First-principles data

1. zincblende hafnium(IV) carbide: LDA bulk modulus 178 GPa; vs experimental value: HfC (Fm-3m): bulk modulus 241 GPa (298 K)
2. titanium vanadium oxide TiVO4 (space group P-421m), -3% (100) biaxial strain: PBEsol density of states within about 0.4 eV of the Fermi level 0.389 states/eV per atom, spin polarisation near the Fermi level 76.29 %, largest spin moment on one atom 0.884 μB, mean in-plane stress, positive in tension -8.842 GPa
3. Na2LiClBr2 (space group P3m1): GW (G₀W₀@LDA) calculated smallest direct gap 6.595 eV
4. TaSbO5 (space group I4mm): PET-OMat-S+D3(BJ) (machine-learned potential) volume 19 Å³/atom